Computed values

a single Mo adatom on Cu(100) with Pt in a quarter of its top layer | DFT (PBEsol) (remark: the same calculation in r2SCAN+rVV10 missed its lab check on metal adatoms; functionals disagree on its spin; the added element's arrangement is assumed) | atomic adsorption energy with respect to the isolated atom (negative means binding): -3.618 eV